According to SevenNet-0 (machine-learned potential), CaAc2O4 (I4/mmm) has a lowest optical phonon at the zone centre (negative if imaginary) of -61.53 cm⁻¹. At the r²SCAN level, GaIn₂PAs₂ (No. 44) shows a lowest optical phonon at the zone centre (negative if imaginary) of 56.36 cm⁻¹. At the HSE06+D3(BJ) level, phenanthrene (C₁₄H₁₀) (at p = 6 GPa) (remark: doubtful: the cell isn't fully relaxed) shows a lowest optical phonon at the zone centre (negative if imaginary) of 46.25 cm⁻¹. According to WC, CsTaCl₆ (cesium hexachlorotantalate(V)) (No. 148) has a lowest optical phonon at the zone centre (negative if imaginary) of 30.58 cm⁻¹. At the GGA-PBEsol level, ZnCdLa₂P₂O₂ (No. 115) shows a lowest optical phonon at the zone centre (negative if imaginary) of 55.17 cm⁻¹. At the PET-OMat-S (machine-learned potential) level, NaRhS2 (R-3m) shows a lowest optical phonon at the zone centre (negative if imaginary) of 119.7 cm⁻¹. According to PET-OMat-S (machine-learned potential), GaPt₂Fe (No. 139) has a lowest optical phonon at the zone centre (negative if imaginary) of 63.30 cm⁻¹. At the SevenNet-0 (machine-learned potential) level, Ni₄Fe₅Si₃ (No. 12) (remark: doubtful: it relaxed to a cell whose proportions differ from the given one's by over 8%) shows a lowest optical phonon at the zone centre (negative if imaginary) of 46.93 cm⁻¹.